First-principles data

When the band of the twist of CH2 bonded to C and N (mixed with the rock of CH3 bonded to C; the lower in wavenumber of 2 such; one mode per cell) at the reacting site after the step O-H* + Hf(NEtMe)4 → O-Hf(NEtMe)3* + HNEtMe on OH-terminated α-cristobalite SiO2(101) with 4.9 single Si-OH groups per nm² (1.6 nm² surface cell) is calculated with rev-vdW-DF2 (remark: such values missed their lab check in r2SCAN+rVV10; the product may have lower forms), the harmonic wavenumber is 1245 cm-1. We ran r²SCAN+rVV10 on a gain peak (mostly the Si-H stretch of SiH bonded to Ge and two Si) in the infrared difference spectrum (after less before, reacting groups only, field normal to the surface, 20 cm-1 line width) of the step SiH2Cl2(g) → SiHCl2* + H* (at the two atoms of one dimer (bare Si and bare Ge)) on adsorbate-free Si(001)-(2x1) (2.4 nm² surface cell) (remark: the product may have lower forms) and found that its harmonic wavenumber is 2165 cm-1. When the band of the rock of CH3 bonded to Si (the highest in wavenumber of 3 such; 3 modes per cell) at the reacting site after the step O-H* + SiMe3(NMe2) → O-SiMe3* + HNMe2 on hydroxylated m-HfO2(-111) with 2.3 terminal and 2.3 bridging OH groups per nm² (1.3 nm² surface cell) is calculated with rev-vdW-DF2 (remark: such values missed their lab check in r2SCAN+rVV10; the product may have lower forms), the harmonic wavenumber (intensity-weighted mean) is 828 cm-1. When the band of the symmetric N-H stretch of weakly hydrogen-bonded NH2 bonded to Si (one mode per cell) at the reacting site after the step N-MoCl4* + NH3 → N-MoCl3(NH2)* + HCl (earlier: MoCl5 binds at N-H and loses Cl as HCl; one surface proton had also moved) on β-Si3N4(0001) with 6.0 NH2/nm² and 6.0 NH/nm² (1.5 nm² surface cell) is calculated with rev-vdW-DF2 (remark: such values missed their lab check in r2SCAN+rVV10; the product may have lower forms), the harmonic wavenumber is 3378 cm-1.